We ran HISS on an O vacancy occupied by two H in amorphous InGaZnO4 (mean over sites) (remark: a learned potential made the glass; not checked against measurements; a larger cell would probably lower r2SCAN's barrier at some sites) and found that its min. single-hop barrier (2 metal-bound H → H2, charge 0) is 1.49 eV. We ran HISS on H interstitial in amorphous In-Ga-Zn-O (In:Ga:Zn = 2:1:1) (mean over sites) (remark: a learned potential made the glass; not checked against measurements) and found that its lowest single-hop barrier, charge +1, proton hopping to another O is 0.77 eV. When H at an interstitial site in amorphous Ga-Zn oxide (Ga:Zn = 1:2 at. ratio) (mean over sites) is calculated with HSE06 (relaxed in HSE06) (remark: a learned potential made the glass; not checked against measurements), the lowest single-hop barrier, charge +1, proton hopping to another O is 0.62 eV. We ran HISS on V_O defect in amorphous Ga-Zn oxide, Ga/Zn = 2/1 (mean over sites) (remark: a learned potential made the glass; not checked against measurements) and found that its minimum single-hop barrier for vacancy migration, q = +2 is 0.91 eV.